## Ga₂O₃ (#63), fixed Al₂O₃ cell
r2SCAN results
mean nearest-neighbour distance: 1.904 Å
mean bond length between the Ga site and its 6 nearest neighbours: 1.949 Å

## CuMnO₂ (#2), under uniaxial strain of +1% in the [100] direction, other dimensions fixed
r2SCAN results
mean nearest-neighbour distance: 1.858 Å
shortest Cu–neighbor distance in the first coordination shell: 1.834 Å
longest center-to-vertex distance in the Cu coordination polyhedron: 1.834 Å